crystal & space group & system & method & remark & result & observed \\
\hline
Cu4 Nb1 Rh1 & F$\bar{4}$3m & point defect Ir$_\text{Rh}$, 1 in 4 & LAK & - & N(E) within ~0.4 eV of E$_F$ 0.346 states/eV per atom & - \\
Ag1 Pt2 Te3 & P$\bar{3}$m1 & neutral point defect Pt$_\text{i}$, 36-atom cell & r2SCAN meta-GGA & - & maximum change in position of a host atom 0.103 angstrom & - \\
Mo1 N2 Zr1 & P31m & (10$\bar{1}$0) face, 10.6 Å film & HSE06 hybrid DFT & doubtful: it includes the strain energy of another functional's geometry & γ$_{surf}$ 3.20 J/m^2 & - \\
Sc6TaO12 & R-3 & (10-11) surface, 11.8 Å film & DFT (PBEsol) & - & E$_{vac}$ − E$_F$ 6.65 eV & - \\
Ag1 Pd8 Zn2 & C2/m & (100) face, 6.5 Å film & r²SCAN+SOC & doubtful: it includes the strain energy of another functional's geometry & γ$_{surf}$ 1.69 J/m^2 & - \\
Fe1 Ti4 & I4/m & (101) face, 11.0 Å film & DFT-LDA & - & E$_{vac}$ − E$_F$ 3.23 eV & - \\
Cu1 Pd6 Pt1 & P4/mmm & - & v2-sregTM & - & N(E) within ~0.4 eV of E$_F$ 1.456 states/eV per atom & - \\
AgC$_2$S$_2$O$_6$F$_6$ (silver(II) triflate) & P$\bar{1}$ & isolated sheet, 2 layers & r²SCAN+D3(BJ) & - & N(E) within ~0.2 eV of E$_F$ 0.129 states/eV per atom & - \\
VSi$_2$ (vanadium disilicide) & Fddd & - & WC & - & theoretical band gap 0.00 eV & VSi2 (P6222): band gap = 0 eV (a metal, no gap) \\
Bi1 Gd1 O4 & P2$_1$/c & (001) face, 11.6 Å film & SevenNet-l3i5 (machine-learned potential) & - & γ$_{surf}$ 0.97 J/m^2 & - \\
Hg1 Sb2 & I4$_1$/amd & (110) face, 4.1 Å film & HSE12s & - & electron affinity χ 3.52 eV & - \\
Pb5 S6 Sn1 & C2/m & - & r2SCAN meta-GGA & - & theoretical largest energy gap near the Fermi level 0.408 eV; theoretical energy separation between the highest filled and lowest empty states 0.408 eV & - \\
CsLaSTe & R3m & - & HSE06 hybrid DFT & - & theoretical band gap 2.33 eV & - \\
SrAuP & P63/mmc & (11-20) surface, 4.3 Å film & LAK & - & VBM depth below vacuum 3.65 eV & - \\
Li2 Se2 Sr1 & P$\bar{3}$m1 & (11$\bar{2}$0) face, 10.7 Å film & SG4 & - & electron affinity χ 1.98 eV & - \\
Sc5SbBi4 & Immm & neutral Sc vacancy (site 2 of 3), 30-atom cell & r2SCAN meta-GGA & - & N(E) within ~0.4 eV of E$_F$ 0.314 states/eV per atom & - \\
Al3 Nb2 Pd1 & P6$_3$/mmc & - & MACE-MPA-0 (machine-learned potential) & - & V/N 15.9 Å³ per atom & - \\
BaTeSe2 & P4mm & - & r2SCAN meta-GGA & - & V/N 31.8 Å³ per atom & - \\
Cd2 S2 Se3 Zn3 & Cm & - & r2SCAN meta-GGA & - & theoretical largest energy gap near the Fermi level 1.241 eV; theoretical energy separation between the highest filled and lowest empty states 1.241 eV & - \\
As1 Rh1 V1 & Pnma & (100) face, 6.0 Å film & PET-OMat-S (machine-learned potential) & - & γ$_{surf}$ 1.26 J/m^2 & - \\
Au6 Mg1 Zr1 & C2/m & - & HSE06 hybrid DFT & - & N(E) within ~0.4 eV of E$_F$ 0.287 states/eV per atom & - \\
InAlSe2 & P-1 & (010) surface, 15.1 Å film & r2SCAN meta-GGA & - & γ$_{surf}$ 0.14 J/m^2 & - \\
Al1 In2 N4 Sc1 & Amm2 & point defect Cd$_\text{Sc}$, 1 in 4 & optB88-vdW & doubtful: it includes the strain energy of another functional's geometry & ΔE$_{sub}$ 6.00 eV & - \\
B2 Fe1 Mn2 & P4/mbm & (101) face, 6.4 Å film & HSE06 hybrid DFT & - & net magnetic moment μ 1.63 μB/atom & - \\
C1 Fe2 Mn1 Sc1 & P4/mmm & neutral point defect Sc$_\text{Mn}$, 40-atom cell, from the pure elements & SevenNet-l3i5 (machine-learned potential) & - & E$_f$ 0.37 eV & - \\
Cu5 V1 & P2/m & - & optPBE-vdW & - & reflectivity at 589 nm 62.49 %; index of refraction at 589 nm 3.963; extinction coefficient κ (λ = 589 nm) 4.199; index of refraction at 193 nm 1.039; extinction coefficient κ (λ = 193 nm) 2.035 & - \\
Cd3 Te5 Zn2 & Cm & - & BEEF-vdW & doubtful: it includes the strain energy of another functional's geometry & formation energy -0.44 eV/atom & - \\
Bi2 Pb1 Po4 & R$\bar{3}$m & isolated sheet, 2 layers & r²SCAN+rVV10 & - & mean NN distance 3.204 angstrom; geometric thickness (center to center of the outermost atoms) 26.02 angstrom; average layer-to-layer distance 14.41 angstrom & - \\
Cd2 Mg1 Te3 & P2$_1$ & neutral point defect V$_\text{Te}$ (site 3 of 3), 24-atom cell, from the pure elements & AM05 & doubtful: it includes the strain energy of another functional's geometry & E$_f$ 2.91 eV & - \\
Ag4 Br8 Cd1 Hg1 & Amm2 & - & PET-OMAD-S (machine-learned potential) & - & V/N 31.0 Å³ per atom & - \\
In2Se & P-3m1 & (0001) surface, 11.1 Å film & HSE06 hybrid DFT & - & N(E) within ~0.2 eV of E$_F$ 0.369 states/eV per atom & - \\
UWB4 & Cmmm & - & vdW-DF-cx+SOC & - & N(E) within ~0.4 eV of E$_F$ 0.803 states/eV per atom; maximum atom-resolved spin moment 0.114 μ_B; largest absolute orbital contribution to an atom's magnetic moment 0.138 μ_B & - \\